monoclinic zirconium dioxide (P21/c), Mn replacing Zr (Mn_Zr), charge -1, spin 2, about C1 symmetry, nucleus: Zr with 7 O at 2.06 to 2.31 Å, 3.3 Å from the atom with the most spin | HSE06 (remark: hardly checked against measurements for such a metal; the isotropic part is numerically unsure by about 3 MHz; the isotropic part lacks core polarization) | smallest-magnitude principal value of the ⁹¹Zr hyperfine tensor -1.28 MHz | intermediate-magnitude principal value of the ⁹¹Zr hyperfine tensor -1.69 MHz | zirconium-91 principal hyperfine coupling (largest in magnitude) -2.45 MHz